Calculated properties

Crystal & Symmetry & Case & Method & Remark & Result \\
\hline
InRu$_4$Nb$_3$ & R-3m, rhombohedral & substitutional Zr on the Nb site (8-fold site), 1 of 12 replaced & r²SCAN & - & mean density of states in a window of roughly ±0.4 eV centred on E$_F$ 0.934 states/eV per atom \\
Zn$_4$Au$_3$MgBa$_2$ & P-4m2, tetragonal & - & rMS-RPBEl & - & mean density of states in a window of roughly ±0.4 eV centred on E$_F$ 0.511 states/eV per atom \\
Pt$_4$SSe$_4$Te$_3$ & P1, triclinic & substitutional Bi on the Se site (site 4 of 4), 1 of 8 replaced & rVV10 & doubtful: the average over energy may be far from the value at the Fermi level itself, and can even change the other way & mean density of states in a window of roughly ±0.4 eV centred on E$_F$ 0.357 states/eV per atom \\
CrV$_3$Zr$_2$ & R-3m, rhombohedral & - & vdW-DF2 & - & mean density of states in a window of roughly ±0.4 eV centred on E$_F$ 1.380 states/eV per atom \\
Ti$_2$Hf$_5$C$_3$N$_4$ & R3m, rhombohedral & - & revTPSS & - & mean density of states in a window of roughly ±0.4 eV centred on E$_F$ 0.274 states/eV per atom \\
WTa$_3$S$_6$Te$_2$ & P1, triclinic & - & HISS & - & mean density of states in a window of roughly ±0.4 eV centred on E$_F$ 0.375 states/eV per atom \\
Co5Cu2Al7 & P4/mmm & - & LDA & - & mean density of states in a window of roughly ±0.4 eV centred on E$_F$ 0.408 states/eV per atom \\
Si$_3$C & P-3m1, trigonal & substitutional As on the Si site (next to 1 C), As doping level: 4.17% & r²SCAN & - & mean density of states in a window of roughly ±0.4 eV centred on E$_F$ 0.176 states/eV per atom \\
Zr$_6$GeSb$_2$ & P31m, trigonal & - & HISS & - & mean density of states in a window of roughly ±0.4 eV centred on E$_F$ 0.357 states/eV per atom \\
RhMo$_2$Nb & Ama2, orthorhombic & - & PBEsol & - & mean density of states in a window of roughly ±0.4 eV centred on E$_F$ 1.114 states/eV per atom \\
Ga$_2$CuIr$_2$MnTi$_2$ & P-4m2, tetragonal & - & HSE12s & - & mean density of states in a window of roughly ±0.4 eV centred on E$_F$ 0.252 states/eV per atom \\
kagome metal V$_3$KSb$_5$ & - & - & LDA & - & mean density of states in a window of roughly ±0.4 eV centred on E$_F$ 0.623 states/eV per atom \\
V$_2$ScBaO$_8$ & P-3m1, trigonal & - & PBEsol & - & mean density of states in a window of roughly ±0.4 eV centred on E$_F$ 0.643 states/eV per atom; spin polarization near E$_F$ -28.06 %; maximum local spin moment 0.115 μ_B \\
6R-TaSe2 & R3m & Gd substituting for Ta (site 2 of 2), 1 in 8 & rVV10 & - & mean density of states in a window of roughly ±0.4 eV centred on E$_F$ 0.498 states/eV per atom; spin polarization near E$_F$ 4.40 %; total spin magnetic moment of the cell 7.297 μ_B; maximum local spin moment 6.969 μ_B \\
Ga$_3$Co$_4$Mn & Pmmm, orthorhombic & neutral Ga-on-Mn antisite defect, periodic cell with 32 atoms & r²SCAN & doubtful & mean density of states in a window of roughly ±0.4 eV centred on E$_F$ 0.453 states/eV per atom; spin polarization near E$_F$ 28.46 %; total spin magnetic moment of the cell 16.04 μ_B; maximum local spin moment 3.457 μ_B \\
Ru$_2$ScGe$_2$ & I4/mmm, tetragonal & - & BEEF-vdW & - & mean density of states in a window of roughly ±0.4 eV centred on E$_F$ 0.561 states/eV per atom \\
TiW$_2$Si$_2$C$_5$ & R3m, rhombohedral & substitutional B on the C site (site 3 of 5), 1 of 20 replaced & r2SCAN+D3(BJ)-ATM+SOC & - & mean density of states in a window of roughly ±0.4 eV centred on E$_F$ 0.347 states/eV per atom \\
MnCo$_2$CSn & P4/mmm, tetragonal & - & r²SCAN & - & mean density of states in a window of roughly ±0.4 eV centred on E$_F$ 0.563 states/eV per atom; spin polarization near E$_F$ -33.97 %; maximum local spin moment 2.758 μ_B \\
Cu$_2$Yb & P6$_3$/mmc, hexagonal & substitutional Pd on the Cu site (site 1 of 2), 1 of 24 replaced & r2SCAN+rVV10 & doubtful: the average over energy may be far from the value at the Fermi level itself, and can even change the other way & mean density of states in a window of roughly ±0.4 eV centred on E$_F$ 2.684 states/eV per atom \\
Ag$_2$V$_3$SbS$_6$ & P-62m, hexagonal & neutral Sb-on-Ag antisite defect, periodic cell with 36 atoms & optB88-vdW & - & mean density of states in a window of roughly ±0.4 eV centred on E$_F$ 0.422 states/eV per atom \\
ordered Hf$_{0.25}$Zr$_{0.75}$N & P-6m2, hexagonal & substitutional Nb on the Hf site, 1 of 4 replaced & PBEsol & - & mean density of states in a window of roughly ±0.4 eV centred on E$_F$ 0.278 states/eV per atom \\
Ir$_2$Y$_5$Sb & Fmmm, orthorhombic & neutral Ir-on-Sb antisite defect, periodic cell with 32 atoms & BEEF-vdW & - & mean density of states in a window of roughly ±0.4 eV centred on E$_F$ 0.873 states/eV per atom \\
BaSi$_2$ & C2/m, monoclinic & substitutional Ga on the Si site (site 2 of 2), 1 of 16 replaced & HISS & doubtful: the average over energy may be far from the value at the Fermi level itself, and can even change the other way & mean density of states in a window of roughly ±0.4 eV centred on E$_F$ 0.262 states/eV per atom \\
GaInPd$_4$Nb$_2$ & Pmmm, orthorhombic & substitutional Zn on the Pd site, 1 of 16 replaced & r²SCAN & - & mean density of states in a window of roughly ±0.4 eV centred on E$_F$ 0.614 states/eV per atom \\